Calculated properties

sudburyite (PdSb), (112̄0)-oriented surface, t_film = 8.1 Å by revPBE → electron work function 4.59 eV
Ir₃Rh intermetallic in #139, (100)-oriented surface, t_film = 7.6 Å by DFT (PBEsol) → electron work function 5.58 eV